First-principles data

1. (101̄)-oriented H-LaBO₃ surface, top layer 2 O, then B, from the bulk band edges: DFT-r2SCAN electron affinity (EA) 1.4 eV
2. (103)-oriented Pd₂SrGe₂ surface in I4/mmm, No. 139, top layer Pd, then Ge: DFT-r2SCAN isotropic part of the surface stress tensor (positive for tension) 0.3 N/m
3. (001)-oriented Mn₂ZnF₆ surface in P4₂/mnm, No. 136, top layer MnF₂, then MnF₂, from the bulk band edges: DFT-HSE06 electron affinity (EA) 1.9 eV
4. ZnGaInO₄ in P2/m, No. 10, vacancy–Li complex (Vac_In–Li_Zn), modeled as an ordered alloy: PBE0 (remark: Li_Zn–v_In(-4) may not be converged; Li_Zn–v_In can rearrange into a lower defect) (3-/4-) charge transition level above the VBM 2.71 eV
5. (1110)-oriented ZnCd₂Hg₂Se₅ surface in I4̄m2, No. 119, top layer ZnCd2Hg2Se5, then ZnCd2Hg2Se5, from the bulk band edges: DFT-HSE06 VBM depth below vacuum 5.9 eV
6. Mn2As2O7 in C2/m: r²SCAN+U ΔE_hull 0.0 meV per atom, ρ 4.41 g/cm3
7. orthorhombic Ca₃AsN, substitutional Eu impurity at the Ca site, 4c position, (x, y, z) = (0.01, 0.25, 0.04), growth chemical potentials minimizing the defect's E_form: r²SCAN with HSE06 band edges defect formation energy at mid-gap 0.14 eV
8. (101̄1)-oriented ZnLaAsO surface in R3̄m, No. 166, top layer Zn, then As and O, from the bulk band edges: DFT-r2SCAN electron affinity (EA) 2.7 eV
9. (100)-oriented AuRbSe surface in Cmcm, No. 63, top layer AuRbSe, then AuRbSe, from the bulk band edges: r²SCAN+rVV10 electron affinity (EA) 2.4 eV
10. Bi₆TeO₁₂ in R3̄, No. 148, neutral O vacancy defect, 18f site at (0.04, 0.17, 0.88), O-rich conditions: DFT-r2SCAN E_form 2.4 eV
11. NiLaBN in P4/nmm, No. 129, boron–nickel anti-site defect pair, charge: 0: DFT-r2SCAN energy cost of swapping two nearby atoms 1.89 eV
12. 3C-SiC, Vac_Si-mediated As_Si diffusion, charge state 0, unpaired electrons: 1: DFT-HSE06 migration energy (Em) for three-dimensional transport 4.90 eV, energy of the highest-lying transition state in which the impurity atom moves 4.90 eV
13. Rb2SbB3O8 in P21/c, interstitial H, in the growth that favours it most: r²SCAN with HSE06 band edges defect formation energy at the valence band maximum (q = +1) -2.07 eV, defect formation energy at the valence band maximum (q = 0) 2.06 eV, defect formation energy at the valence band maximum (q = -1) 5.41 eV
14. (110)-oriented RhSbS surface in P2₁3, No. 198, top layer S, then Rh, from the bulk band edges: DFT-HSE06 electron affinity (EA) 4.0 eV
15. Cs2Al2O(PO4)2 in P-1, (001) surface, ending in O over Cs, from the bulk band edges: DFT-r2SCAN VBM depth below vacuum 6.7 eV
16. h-BN, vacancy–Be complex (Vac_B–Be_B): PBE0 (remark: Be_B–v_B(-4) may not be converged; Be_B–v_B can rearrange into a lower defect; v_B(-3) may not be converged; v_B can rearrange into a lower defect) complex binding energy (energy cost of separating the pair) for Be_B′ + Vac_B′′′ -> (Be_B–Vac_B)′′′′ -1.49 eV
17. (110)-oriented PtPS₄ surface in P1̄, No. 2, top layer S, then S and S: r²SCAN+rVV10 surface energy σ 0.1 J m-2
18. monoclinic ZrO2 in P21/c, Hf on Zr's site next to Sc on Zr's site: DFT-r2SCAN lowest energy found at a separation of 4.56 Å relative to the nearest-neighbor pair (charge state -1) 0.01 eV
19. Ti3TaN4 in Pm-3m, (100) surface, ending in Ti2N2 over TiTaN2: DFT-r2SCAN electron work function 2.8 eV
20. Ta2PdTe7 in C2/m: r²SCAN+rVV10 mean atomic volume 28 Å³ per atom
21. calciborite (CaB₂O₄), (010) surface plane, top layer O, then Ca: DFT-r2SCAN O surface-atom displacement along the outward normal, referenced to the slab center -0.04 Å
22. WLa₆O₁₂ in R3̄, No. 148, antisite La on the W sublattice: r²SCAN with HSE06 band edges (remark: further charges may be stable) unpaired-spin count for q = -2 1, unpaired-spin count for q = -3 0.00
23. B13C2 in R-3m, (10-14) surface, ending in B over 3 B: DFT-r2SCAN electron work function 4.8 eV
24. 3R-CaSi2 in R-3m, neutral Si vacancy, Si-rich: DFT-r2SCAN E_form 2.6 eV
25. Au₂V₃ in I4/mmm, No. 139, dilute Si impurity: DFT-r2SCAN (remark: it replaces V) ΔH_sol at saturation 0.98 eV, volume change of the host lattice 1.0 Å³ per solute atom
26. HgMg₂S₃ in Fdd2, No. 43, antisite Mg on the Hg sublattice, growth conditions giving the lowest defect formation energy: r²SCAN with HSE06 band edges defect formation energy at mid-gap -0.04 eV
27. PtCs₂C₂ in P3̄m1, No. 164, substitutional P impurity at the C site: r²SCAN with HSE06 band edges zero-phonon transition energy for hole capture by the q = 0 defect 1.09 eV, relaxation energy for hole capture in charge state 0 0.37 eV, average phonon energy for hole capture in charge state 0 34 meV, classical barrier for nonradiative hole capture in charge state 0 0.34 eV, vertical emission energy for radiative hole capture by the 0 state 0.71 eV, full width at half maximum of the emission band at 300 K for hole capture at charge 0 0.35 eV
28. GaN, O–Ge complex (O_N–Ge_Ga): DFT-r2SCAN lowest energy found at a separation of 3.23 Å relative to the nearest-neighbor pair (charge state +2) -0.43 eV, lowest energy found at a separation of 3.73 Å relative to the nearest-neighbor pair (charge state +2) -0.49 eV, lowest energy found at a separation of 3.74 Å relative to the nearest-neighbor pair (charge state +2) -0.48 eV, lowest energy found at a separation of 4.54 Å relative to the nearest-neighbor pair (charge state +2) -0.52 eV
29. CdTe, As–As complex (As_Te–As_Te): DFT-r2SCAN (remark: a lower state of As_Te–As_Te(-1) may be missing) (-/2-) charge transition level above the VBM 0.43 eV
30. (201)-oriented Al₃Pd₅ surface in Pbam, No. 55, top layer PdAl, then Pd: DFT-r2SCAN electron work function 4.8 eV
31. Al₄Sc₂Sr₆O₁₅ in C2, No. 5, Al vacancy defect, 4c position, (x, y, z) = (0.19, 0.04, 0.76), growth chemical potentials minimizing the defect's E_form: r²SCAN with HSE06 band edges (remark: further charges may be stable) defect formation energy at mid-gap 1.32 eV
32. Ti₆N₅ in C2/m, No. 12: DFT-r2SCAN Ti–N nearest-neighbor distance 2.01 Å